compound & case & method & remark & result \\
\hline
amorphous InGaZnO4 of low density (4.75 g/cm³) & O atom (bonded to 3 In; 3.08 Å from the defect) at interstitial H (charge +1; as a hydroxyl; nearest metals Ga at 2.5 Å, In at 2.8 Å, In at 2.9 Å, In at 3.0 Å and In at 3.0 Å) & LAK on r2SCAN geometries & such values missed their lab check; a learned potential made the glass; includes a lasting rearrangement of the glass; the sign means little, as η is near 1 & ¹⁷O C_Q 3.99 MHz \\
amorphous In-Ga-Zn oxide (In:Ga:Zn = 5:1:6) & O atom (bonded to 2 In and 2 Zn at 2.01 to 2.22 Å), defect-free, quenched sample 1 & HSE06 on r2SCAN geometries & such values missed their lab check; a learned potential made the glass & ¹⁷O C_Q 2.00 MHz \\
In-Ga-Zn oxide (amorphous, 2:1:1 metal atomic ratio) & O atom (bonded to 2 In and 1 Ga at 1.81 to 2.09 Å), defect-free, quenched sample 5 & HSE06 on r2SCAN geometries & such values missed their lab check; a learned potential made the glass & ¹⁷O C_Q 4.57 MHz \\
amorphous In-Ga-Zn oxide (In:Ga:Zn = 1:1:2) & O atom (bonded to 1 In, 1 Ga and 2 Zn; 3.01 Å from the defect) at an O vacancy holding one H (charge -1; as H on metal; the missing O was bonded to 3 In and 1 Zn; nearest metals Zn at 1.9 Å, In at 2.2 Å, In at 2.6 Å, In at 3.1 Å and Zn at 3.7 Å) & HSE06 on r2SCAN geometries & such values missed their lab check; a learned potential made the glass; metals trap two of the electrons, and in HSE06 such forms are almost never as stable as charge +1; includes a lasting rearrangement of the glass & ¹⁷O C_Q -2.15 MHz \\
In-Ga-Zn oxide (amorphous, 3:1:2 metal atomic ratio) & O atom (neighbours Zn at 2.02 Å (which has 4 O), Zn at 2.02 Å (4 O), In at 2.08 Å (5 O), In at 2.10 Å (5 O); 2.67 Å from the defect) at an O vacancy (charge +2; the missing O was bonded to 4 In; nearest metals In at 2.0 Å, In at 2.3 Å, In at 2.4 Å, In at 2.4 Å and Ga at 3.3 Å) & LAK on r2SCAN geometries & such values missed their lab check; a learned potential made the glass; includes a lasting rearrangement of the glass; the sign means little, as η is near 1 & ¹⁷O C_Q -3.14 MHz; EFG asymmetry parameter η 0.97 \\
In-Ga-Zn oxide (amorphous, 1:3:2 metal atomic ratio) & O atom (bonded to 1 In, 1 Ga and 1 Zn; 2.87 Å from the defect) at interstitial H (charge -1; as H on metal; nearest metals Zn at 1.6 Å, In at 2.1 Å, Ga at 2.4 Å, Ga at 3.1 Å and Ga at 3.2 Å) & r²SCAN & such values missed their lab check; a learned potential made the glass; usually not the lowest form at this charge; includes a lasting rearrangement of the glass & ¹⁷O C_Q 5.10 MHz; EFG asymmetry parameter η 0.24 \\
In-Ga-Zn oxide (amorphous, 1:2:1 metal atomic ratio) & O atom (bonded to 1 In, 1 Ga and 1 Zn; 2.84 Å from the defect) at an O vacancy (charge +2; the missing O was bonded to 2 Ga and 1 Zn; nearest metals Zn at 2.1 Å, Ga at 2.7 Å, Ga at 2.9 Å, Ga at 3.3 Å and Ga at 3.3 Å) & LAK on r2SCAN geometries & such values missed their lab check; a learned potential made the glass; includes a lasting rearrangement of the glass & ¹⁷O C_Q 4.93 MHz \\
a-InZnO (In:Zn = 1:2) & O atom (bonded to 4 In at 2.11 to 2.27 Å), defect-free, quenched sample 2 & HSE06 on r2SCAN geometries & such values missed their lab check; a learned potential made the glass & ¹⁷O C_Q 2.56 MHz \\
amorphous In-Ga-Zn oxide (In:Ga:Zn = 2:1:2) & O atom (bonded to 2 In and 1 Zn; 3.16 Å from the defect) at an O vacancy holding one H (charge +1; as H on metal; the missing O was bonded to 3 In and 1 Zn; nearest metals Zn at 1.8 Å, In at 2.2 Å, In at 2.4 Å, In at 2.6 Å and In at 3.2 Å) & HSE06 on r2SCAN geometries & such values missed their lab check; a learned potential made the glass & ¹⁷O C_Q 5.02 MHz \\
In-Ga-Zn oxide (amorphous, 4:1:1 metal atomic ratio) & O atom (bonded to 4 In at 2.09 to 2.46 Å), defect-free, quenched sample 3 & LAK on r2SCAN geometries & such values missed their lab check; a learned potential made the glass & ¹⁷O C_Q 3.36 MHz \\
a-InZnO (In:Zn = 1:3) & O atom (bonded to 2 In and 2 Zn; 3.97 Å from the defect) at interstitial H (charge -1; as H on metal; nearest metals Zn at 1.8 Å, Zn at 1.9 Å, In at 2.1 Å, Zn at 2.9 Å and Zn at 3.0 Å) & LAK on r2SCAN geometries & such values missed their lab check; a learned potential made the glass; usually not the lowest form at this charge; the sign means little, as η is near 1 & ¹⁷O C_Q 2.84 MHz \\
In-Ga-Zn oxide (amorphous, 5:1:3 metal atomic ratio) & O atom (bonded to 3 In and 1 Zn at 1.95 to 2.31 Å), defect-free, quenched sample 2 & r²SCAN & such values missed their lab check; a learned potential made the glass & ¹⁷O C_Q 1.76 MHz; EFG asymmetry parameter η 0.33 \\
a-InZnO (In:Zn = 2:1) & O atom (bonded to 2 In and 1 Zn; 3.16 Å from the defect) at an O vacancy holding one H (charge +1; as H on metal; the missing O was bonded to 3 In; nearest metals In at 1.8 Å, In at 2.1 Å, In at 3.5 Å, In at 3.6 Å and In at 3.6 Å) & r²SCAN & such values missed their lab check; a learned potential made the glass; includes a lasting rearrangement of the glass & ¹⁷O C_Q 4.66 MHz; EFG asymmetry parameter η 0.76 \\
In-Ga-Zn oxide (amorphous, 4:2:3 metal atomic ratio) & O atom (bonded to 2 In and 1 Ga; 3.07 Å from the defect) at an O vacancy (charge +2; the missing O was bonded to 3 In and 1 Ga; nearest metals In at 2.0 Å, In at 2.4 Å, In at 2.7 Å, Ga at 2.9 Å and In at 3.2 Å) & r²SCAN & such values missed their lab check; a learned potential made the glass & ¹⁷O C_Q 4.44 MHz; EFG asymmetry parameter η 0.56 \\
a-InGaO (In:Ga = 2:1) & O atom (bonded to 3 In and 1 Ga; to 4 In without the defect; 3.58 Å from the defect) at interstitial H (charge +1; as a hydroxyl; nearest metals Ga at 2.5 Å, Ga at 2.6 Å, In at 2.7 Å, In at 2.8 Å and In at 2.9 Å) & LAK on r2SCAN geometries & such values missed their lab check; a learned potential made the glass & ¹⁷O C_Q -2.02 MHz \\
a-GaZnO (Ga:Zn = 5:1) & O atom (bonded to 1 Ga and 2 Zn; 3.41 Å from the defect) at interstitial H (charge -1; as H on metal; nearest metals Zn at 1.7 Å, Ga at 1.7 Å, Zn at 3.1 Å, Ga at 3.2 Å and Zn at 3.2 Å) & HSE06 on r2SCAN geometries & such values missed their lab check; a learned potential made the glass; usually not the lowest form at this charge; includes a lasting rearrangement of the glass & ¹⁷O C_Q 4.90 MHz \\